| crystal | space group | method | result |
|---|---|---|---|
| ordered Sn0.5Ge0.5O2 | P21/c, no. 14 | the study of doping limits (r2SCAN, against HSE06's band edges) | p-type doping limit above the valence-band top 0.88 eV; n-type doping limit below the conduction-band bottom -1.67 eV |
| GeF4 | Cmce, no. 64 | the study of doping limits (r2SCAN+rVV10, against HSE06's band edges) | p-type doping limit above the valence-band top 0.33 eV |
| Zn2MgO3 | Cmc21, no. 36 | the study of doping limits (r2SCAN, against HSE06's band edges) | p-type doping limit above the valence-band top 0.13 eV; n-type doping limit below the conduction-band bottom -1.29 eV |
| RuN6C2 | Fmm2, no. 42 | the study of doping limits (r2SCAN+rVV10, against HSE06's band edges) | p-type doping limit above the valence-band top 0.79 eV; n-type doping limit below the conduction-band bottom 0.38 eV |
| BaSr2Mg2Cu2As2P2 | P-3 | the study of doping limits (r2SCAN, against HSE06's band edges) | p-type doping limit above the valence-band top -0.79 eV; n-type doping limit below the conduction-band bottom 0.55 eV |
| Ca3Si2Te6 | P-31c | the study of doping limits (r2SCAN, against HSE06's band edges) | p-type doping limit above the valence-band top 0.55 eV; n-type doping limit below the conduction-band bottom 0.86 eV; lower doping limit 0.55 eV |
| B1 TlCl | - | the study of doping limits (r2SCAN+rVV10, against HSE06's band edges) | p-type doping limit above the valence-band top 0.03 eV |
| In2CdGeN4 | Pmn21, no. 31 | the study of doping limits (r2SCAN+rVV10, against HSE06's band edges) | p-type doping limit above the valence-band top 2.25 eV; n-type doping limit below the conduction-band bottom -1.70 eV |
| HfP2S6 | P42/m, no. 84 | the study of doping limits (r2SCAN+rVV10, against HSE06's band edges) | p-type doping limit above the valence-band top 0.03 eV |
| R-Nb2O5 | C2/m | the study of doping limits (r2SCAN, against HSE06's band edges) | p-type doping limit above the valence-band top 1.64 eV |
| Ga6Te5Se | Cmc21, no. 36 | the study of doping limits (r2SCAN+rVV10, against HSE06's band edges) | p-type doping limit above the valence-band top -1.05 eV |
| ordered In0.8Al0.2As | R3m, no. 160 | the study of doping limits (r2SCAN, against HSE06's band edges) | p-type doping limit above the valence-band top -0.50 eV; n-type doping limit below the conduction-band bottom -0.99 eV |
| CuPt-ordered InGaAs2 | R3m | the study of doping limits (r2SCAN+rVV10, against HSE06's band edges) | p-type doping limit above the valence-band top -0.70 eV; n-type doping limit below the conduction-band bottom -0.90 eV |
| CdCN2 | R-3m, no. 166 | the study of doping limits (r2SCAN, against HSE06's band edges) | p-type doping limit above the valence-band top 0.53 eV; n-type doping limit below the conduction-band bottom 1.03 eV |
| DyCsSeS | R3m, no. 160 | the study of doping limits (r2SCAN+rVV10, against HSE06's band edges) | p-type doping limit above the valence-band top -0.37 eV; n-type doping limit below the conduction-band bottom -0.86 eV; higher doping limit -0.37 eV |
| Ti2Sr2BaO7 | I4/mmm, no. 139 | the study of doping limits (r2SCAN, against HSE06's band edges) | p-type doping limit above the valence-band top 1.20 eV; n-type doping limit below the conduction-band bottom -1.22 eV |
| ScYK2Se4 | P2/m, no. 10 | the study of doping limits (r2SCAN, against HSE06's band edges) | p-type doping limit above the valence-band top -0.15 eV; n-type doping limit below the conduction-band bottom -0.61 eV; higher doping limit -0.15 eV |
| LaN | F-43m | the study of doping limits (r2SCAN, against HSE06's band edges) | p-type doping limit above the valence-band top 0.55 eV; n-type doping limit below the conduction-band bottom -0.55 eV |
| AlInTlKTe4 | P4/nbm, no. 125 | the study of doping limits (r2SCAN+rVV10, against HSE06's band edges) | p-type doping limit above the valence-band top -0.21 eV; n-type doping limit below the conduction-band bottom -0.27 eV |
| In3LuO6 | Ia-3, no. 206 | the study of doping limits (r2SCAN, against HSE06's band edges) | p-type doping limit above the valence-band top 0.93 eV; n-type doping limit below the conduction-band bottom -1.30 eV |
| SiC | Pnnm, no. 58 | the study of doping limits (r2SCAN, against HSE06's band edges) | p-type doping limit above the valence-band top -0.59 eV; n-type doping limit below the conduction-band bottom -0.82 eV |
| Hg2GeSe4 | I-4, no. 82 | the study of doping limits (r2SCAN, against HSE06's band edges) | p-type doping limit above the valence-band top 0.43 eV; n-type doping limit below the conduction-band bottom -0.37 eV |
| Ac3CsSb2S2 | R-3m, no. 166 | the study of doping limits (r2SCAN+rVV10, against HSE06's band edges) | p-type doping limit above the valence-band top 0.13 eV; n-type doping limit below the conduction-band bottom -0.83 eV |
| TaAuAgNaO4 | P2/c, no. 13 | the study of doping limits (r2SCAN, against HSE06's band edges) | p-type doping limit above the valence-band top -0.54 eV; n-type doping limit below the conduction-band bottom 1.08 eV |